{"formula": "Ti3S5Se", "case": "neutral titanium vacancy (next to 6 S) in a sheet, supercell size: 27 atoms", "xc": "GGA-PBEsol", "remark": "doubtful: the average over energy may be far from the value at the Fermi level itself, and can even change the other way", "density of states within about 0.4 eV of the Fermi energy [states/eV per atom]": 0.097}
{"formula": "tetragonal YFe2Si2", "sg": "I4/mmm, no. 139", "case": "(100) face, film thickness 9.8 Å", "xc": "r²SCAN", "remark": "doubtful", "vacuum work function [eV]": 4.4}
{"formula": "trigonal Be2YNbSi2", "sg": "P-3m1, no. 164", "case": "neutral beryllium vacancy, supercell size: 24 atoms", "xc": "r²SCAN", "density of states within about 0.4 eV of the Fermi energy [states/eV per atom]": 0.256}
{"formula": "trigonal MgZn2Te3", "sg": "P3m1, no. 156", "case": "selenium incorporated on the tellurium sublattice (next to 4 Zn), substitution level 1/12", "xc": "r²SCAN", "remark": "doubtful: it includes the strain energy of another functional's geometry", "substitution energy [eV]": -0.3}
{"formula": "orthorhombic CsRbS3", "sg": "Cmc2_1, no. 36", "xc": "SevenNet-l3i5 (machine-learned potential)", "B_0 [GPa]": 11}
{"formula": "cubic Li4Mg4AsP3", "sg": "P-43m, no. 215", "xc": "PBEsol+D3(BJ)", "orientationally averaged effective hole mass (harmonic average) [mₑ]": 0.349}
{"formula": "LaPd2Ge2", "sg": "I4/mmm", "case": "neutral La-on-Pd antisite, 25-atom cell, from the pure elements", "xc": "r2SCAN+D3(BJ)", "remark": "doubtful: it includes the strain energy of another functional's geometry", "E_form [eV]": 1.3}
{"formula": "tetragonal SrPbHfTiO6", "sg": "I-4, no. 82", "xc": "GGA-PBEsol", "V/N [A^3/atom]": 13}
{"formula": "tetragonal Ba2MoWO8", "sg": "I-4, no. 82", "xc": "r²SCAN", "remark": "doubtful", "orientationally averaged effective hole mass (harmonic average) [mₑ]": 3.144}
{"formula": "SnSi3", "sg": "P2/m", "xc": "MS2", "calculated width of the largest electronic gap close to E_F [eV]": 0.503, "calculated highest occupied to lowest unoccupied eigenvalue gap [eV]": 0.503}
{"formula": "trigonal ordered GaTe0.75Se0.25", "sg": "P-3m1, no. 164", "case": "bismuth incorporated on the tellurium sublattice (site 3 of 3), substitution level 1/18", "xc": "r2SCAN+rVV10", "remark": "doubtful: it includes the strain energy of another functional's geometry", "substitution energy [eV]": 1.5}
{"formula": "CdI2-type MgBr2", "sg": "P-3m1", "xc": "PBE+D3(BJ)", "V/N [A^3/atom]": 26}
{"formula": "rhombohedral ordered Si0.5Ge0.5", "sg": "R-3m, no. 166", "case": "(11-20) face, 7.9-Å-thick slab passivated with hydrogen", "xc": "GGA-PBEsol", "EA [eV]": 3.6}
{"formula": "cubic Ag2O", "sg": "Pn-3m", "case": "(111) surface, 11.1 Å film", "xc": "SevenNet-l3i5 (machine-learned potential)", "surface energy σ [J m⁻²]": 0.4}
{"formula": "Pb2ZrTiO6", "sg": "Amm2", "case": "(010) surface, 4.0 Å film", "xc": "BLYP", "calculated minimum direct band gap [eV]": 1.198}
{"formula": "alpha-quartz SiO2", "sg": "P3221", "case": "(0001) surface, 5.5 Å film", "xc": "GGA-PBE", "remark": "doubtful: it includes the strain energy of another functional's geometry", "surface energy σ [J m⁻²]": 2.2, "expt.": "SiO2 (quartz, P3121): mean surface energy = 0.78 J/m² (powder)"}
{"formula": "orthorhombic Ti2CdPb", "sg": "Pmmm, no. 47", "xc": "WC", "density of states within about 0.4 eV of the Fermi energy [states/eV per atom]": 0.929}
{"formula": "monoclinic CdBiO2Cl", "sg": "P2_1/m, no. 11", "case": "atomically thin sheet, 2-layer stack", "xc": "MACE-MPA-0+D3(BJ) (machine-learned potential)", "cleavage energy E_cl [J m⁻²]": 0.9}
{"formula": "tetragonal CoNiSi4", "sg": "P4/mmm, no. 123", "xc": "GGA-PBE", "lattice constant a [Å]": 3.812, "c-axis lattice parameter [Å]": 5.365}
{"formula": "monoclinic WMo3SeTe7", "sg": "Pm, no. 6", "case": "atomically thin sheet, 2-layer stack", "xc": "vdW-DF-cx", "remark": "doubtful", "vacuum work function [eV]": 4.6}
{"formula": "monoclinic In2GaAlSb4", "sg": "Cm, no. 8", "xc": "PET-OMAD-S+D3(BJ) (machine-learned potential)", "remark": "without LO-TO splitting", "maximum zone-center phonon frequency (no LO-TO splitting) [cm^-1]": 317}
{"formula": "HfZrTiN3", "sg": "Imm2", "case": "(010) surface, 6.7 Å film", "xc": "GGA-PBE", "calculated E_gap [eV]": 0.0}
{"formula": "rhombohedral Be3ZnS2Se2", "sg": "R3m, no. 160", "case": "(11-20) face, film thickness 9.0 Å", "xc": "HSE", "calculated E_gap [eV]": 3.0}
{"formula": "monoclinic Ir2Pt2GeSi3", "sg": "Pm, no. 6", "case": "arsenic incorporated on the silicon sublattice (site 2 of 3), dopant: As, 16.7%", "xc": "r²SCAN", "density of states within about 0.4 eV of the Fermi energy [states/eV per atom]": 0.183}